## monoclinic HfO2 (space group P21/c), Mg on Hf's site next to W on Hf's site, charge -1, spin 1/2, about C1 symmetry, nucleus: O with 1 W at 1.96 Å, 1 Hf at 2.03 Å and 1 Mg at 2.04 Å, 1.96 Å from the atom with the most spin
DD-PBE0 on HSE06 geometries results
¹⁷O hyperfine coupling (Axx + Ayy + Azz)/3: -0.40 MHz
electron–nuclear dipolar coupling constant T for ¹⁷O (A∥ = A_iso + 2T): -5.96 MHz
¹⁷O nuclear quadrupole coupling e²Qq/h: -2.93 MHz
local spin population from Voronoi analysis: 0.040 electrons

## monoclinic ZrO2 (space group P21/c), Mg on Zr's site next to interstitial H, charge 0, spin 1/2, about C1 symmetry, nucleus: O with 2 Zr at 2.08 to 2.12 Å and 1 O at 2.35 Å, with the most spin
DD-PBE0 on HSE06 geometries results
remark: this charge is never the stable one
¹⁷O hyperfine coupling (Axx + Ayy + Azz)/3: -40.1 MHz
electron–nuclear dipolar coupling constant T for ¹⁷O (A∥ = A_iso + 2T): -107 MHz
¹⁷O nuclear quadrupole coupling e²Qq/h: -12.3 MHz
local spin population from Voronoi analysis: 0.699 electrons

## theta-Al₂O₃, Mg-F pair (MgAl–FO), charge +1, spin 1/2, on the O site with 3 Al at a mean 1.83 Å and the Al site with 6 O at a mean 1.93 Å, about C1 symmetry, nucleus: O with 3 Al at 1.77 to 1.87 Å, 2.63 Å from the atom with the most spin
DD-PBE0 on HSE06 geometries results
remark: HSE06, which gave the structure, may spread the hole too far
¹⁷O hyperfine coupling (Axx + Ayy + Azz)/3: -10.9 MHz
electron–nuclear dipolar coupling constant T for ¹⁷O (A∥ = A_iso + 2T): -8.31 MHz
¹⁷O nuclear quadrupole coupling e²Qq/h: 4.03 MHz
local spin population from Voronoi analysis: 0.044 electrons